First-principles data

## BaZn, (110) film, around 11 angstroms thick, outermost barium swapped out for calcium
PBEsol results
D(E) averaged from about 0.2 eV below to about 0.2 eV above EF: 0.727 states/eV per atom

## Ni2Cu2AlIn2 [Amm2, no. 38]
PBEsol results
remark: doubtful: the cell and its end members may not have kept one structure
ΔH_mix relative to Ni2Cu2Al3 (I4mm) and Ni2Cu2In3 (I4mm): 39.28 meV per atom

## ordered NaLiMg0.5Zn0.5Te2 [Cm, no. 8]
HSE06 results
transverse acoustic velocity vT in polycrystalline form: 1.811 km s⁻¹
θD from the mean sound velocity: 199.3 K

## TaRh2Al [I4/mmm, no. 139]
HSEsol results
D(E) averaged from about 0.2 eV below to about 0.2 eV above EF: 0.159 states/eV per atom
average Fermi velocity: 4.828 10⁵ m/s

## ZrSeTe, sheet
HSE12s results
calculated largest spacing between adjacent energy levels near the Fermi level: 0.442 eV
calculated E_LUMO − E_HOMO: 0.442 eV

## Ti5Al2N3 [R-3m, no. 166], neutral aluminum on the titanium site (Al_{Ti}) (site 2 of 3), 40-atom host supercell
r2SCAN results
mean outward relaxation of the nearest neighbours around the defect: -0.039 Å
maximum atomic displacement in the host lattice: 0.039 Å

## Y2RhSn(100) surface [P21/m, no. 11], 5.8 Å slab
LDA results
remark: doubtful: it includes the strain energy of another functional's geometry
surface energy γ: 1.1 J m⁻²

## MgHg2Te3(100) surface [Imm2, no. 44], 9.2 Å slab
r2SCAN results
ionisation energy: 5.5 eV

## PtZn8 [I4/mmm, no. 139]
HSE06 results
V/N: 15 Å³ per atom

## ordered CdSe0.5Te0.5(100) surface [P4/nmm, no. 129], 6.2 Å slab
HSE06 results
vacuum work function: 4.9 eV

## MgSc2Ir(110) surface [P4/mmm, no. 123], 17.6 Å slab
rev-vdW-DF2 results
remark: doubtful: it includes the strain energy of another functional's geometry
surface energy γ: 1.2 J m⁻²

## Ca3Mg4La(110) surface [P4/mmm, no. 123], 5.5 Å slab
r2SCAN results
remark: doubtful
D(E) averaged from about 0.2 eV below to about 0.2 eV above EF: 0.830 states/eV per atom

## Sr4RuFeO8 [Cmmm], neutral Sr interstitial, 28-atom cell
PBEsol results
D(E) averaged from about 0.4 eV below to about 0.4 eV above EF: 0.397 states/eV per atom
near-EF spin polarization: 12.12 %
net spin magnetisation per cell: 8.76 μ_B
largest atomic spin magnetic moment: 3.107 μ_B

## calcium metagermanate wollastonite [P-1, no. 2], scandium-on-calcium substitution (Sc_{Ca}) (site 3 of 3), 1 in every 6 substituted
r2SCAN results
cell parameter a: 7.266 Å
b lattice parameter: 7.501 Å
cell parameter along the c axis: 8.125 Å
average nearest-neighbor distance at the 6-coordinate dopant site: 2.180 Å
lattice volume change on a per-atom basis: -1.417 %

## NaAuSe2 [P21/c], (010) surface, 8.4 Å film
PET-OMAD-S (machine-learned potential) results
surface energy γ: 0.5 J m⁻²

## FePt9Ga2 [P4/mmm, no. 123]
PBEsol+DMFT results
remark: not the ground state
largest screened d-shell local moment in the paramagnetic phase: 2.919 μ_B
largest instantaneous d-shell magnetic moment: 3.049 μ_B

## CoPt2Al [I4/mmm, no. 139]
r2SCAN results
D(E) averaged from about 0.4 eV below to about 0.4 eV above EF: 0.308 states/eV per atom
near-EF spin polarization: -24.29 %
largest atomic spin magnetic moment: 2.014 μ_B

## TaTi2Si3(100) surface [P2/m, no. 10], 8.4 Å slab
TM results
vacuum work function: 3.7 eV

## Sr2CdSb2(100) surface [Cmc21, no. 36], 7.1 Å slab
HISS results
ionisation energy: 4.3 eV

## LaAlGeO5 [C2/c, no. 15], neutral missing lanthanum atom (v_{La}), 32-atom host supercell
N12 results
net spin magnetisation per cell: 3.002 μ_B
largest atomic spin magnetic moment: 0.665 μ_B

## AgCu2 [Fd-3m, no. 227], neutral copper on the silver site (Cu_{Ag}), copper-rich, 48 atoms/cell
BEEF-vdW results
remark: doubtful: it includes the strain energy of another functional's geometry
formation enthalpy: 0.4 eV

## RuTlOCl4 [C2/m, no. 12], sheet, 2-layer
r²SCAN+rVV10 results
remark: doubtful
vacuum work function: 6.9 eV

## Zr3Co2Cu3 [P-62m], (10-10) surface, 17.0 Å film
r2SCAN results
D(E) averaged from about 0.2 eV below to about 0.2 eV above EF: 0.826 states/eV per atom

## disodium cyanamide(100) surface [C2/m, no. 12], 9.5 Å slab
sX-LDA results
ionisation energy: 4.8 eV